Simulation summary

Sb on Te's site in Li2BaMgTe3 [C2/m] was studied in r²SCAN, against HSE06's band edges, where its defect's donor level, below the conduction-band bottom equals 2.01 eV, its dopant acceptor level above the valence-band top equals 1.43 eV and its defect's deepest level, from the nearer band edge equals 1.43 eV.

Pt3CuAg2 [P-31m] was studied in r²SCAN, where its shear modulus equals 61 GPa and its Young's modulus equals 165 GPa.

Within HSE06, as a correction to r²SCAN+rVV10, the (001) surface of copper indium aluminum fluoride (CuIn5Al4F30) [P-1, triclinic] is found to have an ionisation energy by HSE06 of 12.36 eV and an electron affinity by HSE06 of 8.19 eV.

mercury zinc oxide (HgZn3O4) [C2, monoclinic] was studied in DD-r²SCANH with spin-orbit coupling, where its theoretical band gap equals 2.69 eV.